Calculated properties

C2TaTi (No. 141), N_C defect, 1 in every 16 substituted | GGA-PBEsol (remark: doubtful) | substitution energy -1.60 eV
BaZn2 (No. 74), Sr_Ba defect, 1 in every 8 substituted | GGA-PBEsol | substitution energy -0.05 eV
Mg3O2Sc9 (No. 164), Ca_Mg defect (site 2 of 2), 1 in every 6 substituted | GGA-PBEsol | substitution energy 1.66 eV
AgCo4Hf (No. 216), Pb_Ag defect, 1 in every 4 substituted | r²SCAN | substitution energy 0.32 eV
Ca2GaIn3Pt2 (No. 8), Y_Ca defect (next to 3 Ga, 7 In and 3 Pt), 1 in every 8 substituted | r²SCAN | substitution energy -0.31 eV
IrSiY2 (No. 5), Au_Ir defect, 1 in every 7 substituted | HSE | substitution energy 0.50 eV
MgLaCuP2 (P3m1), In substituting for Mg, 1 in 6 | r²SCAN | substitution energy 1.74 eV
In2S3 (R-3c), Ag substituting for In, 1 in 16 | DFT-LDA (remark: doubtful: it includes the strain energy of another functional's geometry) | substitution energy 2.75 eV
orthorhombic Cu2GeSe3, N_Se defect (next to 2 Cu and 2 Ge), 1 in every 15 substituted | HSE | substitution energy 2.10 eV
AlAsIn3Sb3 (No. 38), Pb_Al defect, 1 in every 4 substituted | GGA-PBEsol (remark: doubtful: it includes the strain energy of another functional's geometry) | substitution energy 1.07 eV
NiAs-type CuSn, Pt_Sn defect, 1 in every 16 substituted | PET-OMat-S (machine-learned potential) | substitution energy 0.22 eV
CuO3Si (No. 51), Au_Cu defect, 1 in every 6 substituted | r²SCAN (remark: not the ground state; doubtful: it includes the strain energy of another functional's geometry) | substitution energy 2.76 eV
V4ZnGeC2 (P-6m2), B substituting for C, 1 in 8 | r²SCAN | substitution energy 0.77 eV
Ag2GeS4Sb (No. 31), N_S defect (site 2 of 3), 1 in every 16 substituted | SOGGA (remark: doubtful: it includes the strain energy of another functional's geometry) | substitution energy 1.30 eV
Hf3Rh2PdGaAl2 (Cm), Mn substituting for Rh, 1 in 6 | GGA-PBEsol | substitution energy 1.64 eV
breyite (CaO3Si) (No. 2), Bi_Ca defect (site 1 of 3), 1 in every 6 substituted | SevenNet-0 (machine-learned potential) | substitution energy 5.63 eV